Simulation summary

We ran GGA-PBEsol on ScGaInAlN4 (P1) (2 + 2 superlattice) and found that its median optical transition energy E_med is 6.152 eV.